Computed values

- YAu9Zn3 (space group #12): r²SCAN Y 4d partial density of states at the Fermi level per eV per Y atom 0.77, Au 5d partial density of states at the Fermi level per eV per Au atom 0.075, Zn 3d partial density of states at the Fermi level per eV per Zn atom 0.007
- Ca2Pd2Al (space group #15): r²SCAN Ca 3d partial density of states at the Fermi level per eV per Ca atom 0.18, Pd 4d partial density of states at the Fermi level per eV per Pd atom 0.091, Al 3p partial density of states at the Fermi level per eV per Al atom 0.56
- V5Co (space group Cmmm): r²SCAN V 3d partial density of states at the Fermi level per eV per V atom 0.85, Co 3d partial density of states at the Fermi level per eV per Co atom 0.39
- LiCu2Si (space group Fm-3m): r²SCAN Cu 3d partial density of states at the Fermi level per eV per Cu atom 0.10, Si 3p partial density of states at the Fermi level per eV per Si atom 0.45
- VRhGe (space group #62): r²SCAN V 3d partial density of states at the Fermi level per eV per V atom 1.44, Rh 4d partial density of states at the Fermi level per eV per Rh atom 0.52, Ge 4s partial density of states at the Fermi level per eV per Ge atom 0.032, Ge 4p partial density of states at the Fermi level per eV per Ge atom 0.23
- La3U2Tc4 (space group #12): r²SCAN La 5d partial density of states at the Fermi level per eV per La atom 0.69, La 4f partial density of states at the Fermi level per eV per La atom 0.059, U 6d partial density of states at the Fermi level per eV per U atom 0.50, U 5f partial density of states at the Fermi level per eV per U atom 1.07, Tc 4d partial density of states at the Fermi level per eV per Tc atom 0.49
- LaPd4Zn6 (space group #187): r²SCAN La 5d partial density of states at the Fermi level per eV per La atom 0.76, La 4f partial density of states at the Fermi level per eV per La atom 0.074, Pd 4d partial density of states at the Fermi level per eV per Pd atom 0.14, Zn 3d partial density of states at the Fermi level per eV per Zn atom 0.007
- Ru2TaIn (space group #123): r²SCAN Ru 4d partial density of states at the Fermi level per eV per Ru atom 0.078, Ta 5d partial density of states at the Fermi level per eV per Ta atom 0.12, In 5s partial density of states at the Fermi level per eV per In atom 0.018, In 5p partial density of states at the Fermi level per eV per In atom 0.017